Computed values

1. Ni5Hf(3 3 1) surface (F-43m): r²SCAN surface energy 2.56 J/m²